Calculated properties

Q: What does SG4 give for As substituting for Te (site 1 of 2) in LaYCu2O2Te2 in P4mm (1 in 8)?
A: The substitution energy E_sub is 0.47 eV.